Computed values

Q: What does r2SCAN give for BaPd3Si5 [C2, #5]?
A: The net moment is 0.0 μB/atom.

Q: What does the RPA on formation and cohesion (on r²SCAN's orbitals) give for Y3Rh2Sb3 [R-3m]?
A: The formation energy by the RPA is -1.13 eV per atom and the cohesive energy by the RPA is 5.17 eV per atom.